First-principles data

* Sr2CoSe4 (space group Pbcm): r²SCAN ρ_calc 5.03 g cm⁻³, energy above the lowest-energy combination of other phases 183 meV per atom, E_coh 3.95 eV per atom
* GeSiS (space group Cmcm): r2SCAN+rVV10 magnetization M 0.00 μB/atom
* CuAl2-type iron digermanide: OFR2 largest atomic magnetic moment 1.59 Bohr magnetons, spontaneous magnetization 0.00 T, magnitude of the spin polarisation P at the Fermi energy 0.00 %, energy change from FM to the most stable non-FM ordering -27 meV per magnetic atom; vs experiment: ordered moment = 1 μB (for Fe, 4.2 K, approximate)
* Fe4Nb18O51 (space group C2/m): r²SCAN ρ_calc 4.53 g cm⁻³, energy above the lowest-energy combination of other phases 56 meV per atom, E_coh 6.50 eV per atom
* CuSiP2 (space group I-42d): r²SCAN atomic volume 17.7 Å³/atom
* Mg3SiPN5 (space group P21): r2SCAN+rVV10 ρ_calc 3.13 g cm⁻³, energy above the lowest-energy combination of other phases 34 meV per atom, E_coh 5.02 eV per atom
* Nb2V5Cu3 (space group Amm2): r²SCAN largest atomic magnetic moment 1.17 Bohr magnetons, spontaneous magnetization 0.03 T, magnitude of the spin polarisation P at the Fermi energy 5 %
* Ac2O3 (space group P-3m1): r²SCAN magnetization M 0.00 μB/atom